1. Br4CsOU (C2/m): r2SCAN+rVV10 electron density of states mass 12 m_e, effective density of conduction states at 300 K 1.1e+21 per cm³, distance to the next conduction band of its spin 0.02 eV, hole density of states mass 30 m_e, effective density of valence states at 300 K 4.1e+21 per cm³, distance to the next valence band of its spin 0.59 eV
2. AcInTeO6 (P-31c): DFT-r2SCAN electron density of states mass 0.41 m_e, effective density of conduction states at 300 K 6.6e+18 per cm³, distance to the next conduction band 1.01 eV, hole mass 4.4 m_e, hole density of states mass 13 m_e, effective density of valence states at 300 K 1.1e+21 per cm³
3. Be2H8LiNa3 (P-3m1): DFT-r2SCAN electron density of states mass 1.3 m_e, effective density of conduction states at 300 K 3.6e+19 per cm³, distance to the next conduction band 0.69 eV, hole mass 2.1 m_e, hole density of states mass 5.1 m_e, effective density of valence states at 300 K 2.9e+20 per cm³
4. C10H24Cl4CuN4S2 (P-1): r2SCAN+rVV10 electron density of states mass 13 m_e, effective density of conduction states at 300 K 1.1e+21 per cm³, distance to the next conduction band of its spin 2.65 eV, hole density of states mass 13 m_e, effective density of valence states at 300 K 1.2e+21 per cm³, distance to the next valence band of its spin 0.32 eV
5. FeO6PbPu (P-31c): r2SCAN+U electron density of states mass 5.2 m_e, effective density of conduction states at 300 K 3e+20 per cm³, distance to the next conduction band of its spin 0.00 eV, hole mass 2.9 m_e, hole density of states mass 5.0 m_e, effective density of valence states at 300 K 2.8e+20 per cm³
6. C4H12CoO9 (Cc): r2SCAN+U+rVV10 electron density of states mass 16 m_e, effective density of conduction states at 300 K 1.7e+21 per cm³, distance to the next conduction band of its spin 0.00 eV, distance to the conduction bottom of the other spin 0.03 eV, hole mass 24 m_e, hole density of states mass 10 m_e
7. InSSeY (R3m): r2SCAN+rVV10 electron density of states mass 2.2 m_e, effective density of conduction states at 300 K 8.2e+19 per cm³, distance to the next conduction band 0.53 eV, hole mass 0.34 m_e, hole density of states mass 0.39 m_e, effective density of valence states at 300 K 6.1e+18 per cm³
8. CaRh2P2 (P3221): DFT-r2SCAN electron density of states mass 0.45 m_e, effective density of conduction states at 300 K 7.6e+18 per cm³, distance to the next conduction band 0.33 eV, hole mass 1.1 m_e, hole density of states mass 4.3 m_e, effective density of valence states at 300 K 2.3e+20 per cm³
9. GaMgNbRu (F-43m): DFT-r2SCAN electron density of states mass 0.82 m_e, effective density of conduction states at 300 K 1.9e+19 per cm³, distance to the next conduction band 0.55 eV, hole mass 0.61 m_e, hole density of states mass 2.5 m_e, effective density of valence states at 300 K 1e+20 per cm³
10. As3F15Sr (P2_12_12_1): DFT-r2SCAN electron density of states mass 4.5 m_e, effective density of conduction states at 300 K 2.4e+20 per cm³, distance to the next conduction band 0.00 eV, hole density of states mass 20 m_e, effective density of valence states at 300 K 2.2e+21 per cm³, distance to the next valence band 0.00 eV
11. AgF6Mo (P-1): r2SCAN+U electron density of states mass 5.3 m_e, effective density of conduction states at 300 K 3e+20 per cm³, distance to the next conduction band of its spin 0.03 eV, distance to the conduction bottom of the other spin 0.59 eV, hole mass 3.0 m_e, hole density of states mass 2.4 m_e
12. Ag2Mo2O7 (C2/m): DFT-r2SCAN electron density of states mass 4.1 m_e, effective density of conduction states at 300 K 2.1e+20 per cm³, distance to the next conduction band 0.17 eV, hole mass 2.5 m_e, hole density of states mass 9.2 m_e, effective density of valence states at 300 K 7e+20 per cm³